Computed values

We ran PBEsol on ordered Rb0.5K0.5LiCdTe2 in C222 and found that its cell volume per atom is 30.7 Å3/atom.